Calculated properties

rev-vdW-DF2 gives AlH2_ads on iridium (111) (remark: a bond is so stretched that an adsorbate may be little more than its pieces) a q_ads (Bader) of 1.21 e, a work function change upon adsorption at one adsorbate per 1.03 nm² of -0.19 eV and a highest harmonic vibrational frequency of the adsorbate of 2011 cm⁻¹.

r²SCAN-D4//PBE0-D3(BJ) gives the gas-phase reaction MoO2Cl2(OMe2) → MoO2Cl2 + Me2O (remark: this method missed its lab check) a DH_298 (bond dissociation enthalpy) of 41.3 kJ/mol.

transition-state theory on rev-vdW-DF2//r²SCAN+rVV10 gives MoO2Cl2 adsorbed on a full inhibitor layer of aniline (bound by aniline → C6H6N* + ½ H2; 2.0 per nm²) on bare W(110) slab (1.48 nm² supercell) (remark: not checked against measurements; with estimated vibrations) an Arrhenius activation energy for molecular desorption (400 °C) of 3.87 eV, a log10(k_des/s⁻¹) for molecular desorption at 250 °C of -19.3, a log10(k_des/s⁻¹) for molecular desorption at 400 °C of -11.0 and a log10(k_des/s⁻¹) for molecular desorption at 550 °C of -5.7.

binary-encounter-Bethe (BEB) theory on Hartree-Fock orbitals with an ωB97M-V threshold predicts that gaseous Si(allyl)Cl3 (name: (allyl)trichlorosilane) (remark: not checked against measurements) has an electron-impact total ionization cross section (TICS) at 70 eV of 18.3 Å², an electron-impact total ionization cross section (TICS) at 100 eV of 17.7 Å², an electron-impact total ionization cross section (TICS) at 200 eV of 13.8 Å², an electron-impact total ionization cross section (TICS) at 500 eV of 8.00 Å² and an electron-impact total ionization cross section (TICS) at 1000 eV of 4.81 Å².

transition-state theory on PBEsol with r²SCAN+rVV10's prefactor gives the Ru monomer on Mo(110) with a quarter of the first-layer atoms replaced by Ge (remark: not checked against measurements; the added element's arrangement is assumed) a single-path hopping rate in the most favourable direction at 25 °C of 0.40 s⁻¹, a single-path hopping rate in the most favourable direction at 100 °C of 140 s⁻¹, a single-path hopping rate in the most favourable direction at 250 °C of 110000 s⁻¹ and a single-path hopping rate in the most favourable direction at 400 °C of 4.2e+06 s⁻¹.

HSE06-D3(BJ)//r²SCAN+rVV10 predicts that (dimethylamino)trimethylsilane adsorbed on wz-CoO(0001) with 5.7 bridging OH nm⁻², as a model of the native oxide on cobalt (1.40 nm² supercell) (remark: not checked against measurements) has a molecular adsorption energy (negative if bound) of -0.79 eV.

transition-state theory on r²SCAN+rVV10 predicts that the reaction O-H* + MoCl5 → O-MoCl4* + HCl at a full inhibitor layer of tris(dimethylamino)(methyl)silane (bound by SiMe(NMe2)3 + H* → SiC5H15N2* + C2H7N; 1.4 per nm²) on amorphous SiO2 film surface with an areal OH density of 4.1/nm² (1.45 nm² periodic slab, gas held at 10 Pa) (remark: not checked against measurements; from a constrained structure, not a true saddle; one patch of a glass that a learned potential made; the adsorbed precursor is ionized, so this holds only at about one per cell; the slab has a lower form; with estimated vibrations) has a log10(net TOF / s⁻¹) at 250 °C, without competing reactions of 0.8, a log10(net TOF / s⁻¹) at 400 °C, without competing reactions of 0.4 and a log10(net TOF / s⁻¹) at 550 °C, without competing reactions of 0.3.

RPBE//rev-vdW-DF2 gives H2_ad on the rhodium (111) facet already bearing Cp ligands at a surface density of 1.3 nm⁻² (surface cell area 1.57 nm²) (remark: the same calculation in rev-vdW-DF2 missed its lab check on clean surfaces; it may split as it lands) a surface binding energy of the adsorbate, Eb (negative if bound) of -0.13 eV.